- Al1 Bi1 Pt2 Zr2 (space group I-42d, no. 122): PET-MAD-S 1.6 (machine-learned potential) formation energy from the elements -1.01 eV per atom
- Ca2MnSnSe4 (space group P2/m), neutral Sn-on-Se antisite (next to 3 Ca, 1 Mn and 2 Sn), 32-atom cell, from the pure elements: PET-OMat-S (machine-learned potential) E<sub>f</sub> 3.18 eV